DFT results

r2SCANh gives O₆SbScZn₂ (R3) a computed direct gap E_g^dir of 4.16 eV, a computed band-gap energy (incl. SOC) of 4.01 eV, a density ρ of 5.90 g/cm³ and an E_hull (compound itself excluded from the hull) of 46 meV per atom. HSE06 predicts that stannite Ag₂CdGeSe₄ has a computed direct gap E_g^dir of 0.88 eV, a density ρ of 5.58 g/cm³ and an E_hull (compound itself excluded from the hull) of -2 meV per atom. r2SCAN0 predicts that BaO₃Sr₂ (P-3m1) has a computed direct gap E_g^dir of 5.14 eV, a density ρ of 5.47 g/cm³ and an E_hull (compound itself excluded from the hull) of 21 meV per atom. HSE06 gives Sn₃SrTe₄ (P4/mmm) a computed direct gap E_g^dir of 0.53 eV and a computed band-gap energy (incl. SOC) of 0.27 eV. HSE06 predicts that HO₃PTl (P2₁/c) has a computed direct gap E_g^dir of 4.38 eV. HSE06 predicts that KPbPS4 (Pnma) has a computed direct gap E_g^dir of 3.28 eV. HSE06 predicts that CuInSTe (Cc) has a computed direct gap E_g^dir of 1.11 eV, a density ρ of 5.46 g/cm³ and an E_hull (compound itself excluded from the hull) of 27 meV per atom. HSE06 predicts that Mo₂O₇Zn (P2₁) has a computed direct gap E_g^dir of 4.86 eV. HSE06 gives KTaCl6 (C2/c) a computed direct gap E_g^dir of 3.89 eV. HSE06 predicts that AgSnON (Pmc21) has a computed direct gap E_g^dir of 2.12 eV, a density ρ of 5.73 g/cm³ and an E_hull (compound itself excluded from the hull) of 436 meV per atom. HSE06 predicts that Cu₂Se₂SiTe₂Zn (C2) has a computed direct gap E_g^dir of 1.46 eV. HSE06 gives In4GeS4 (Pa-3) a computed direct gap E_g^dir of 2.09 eV.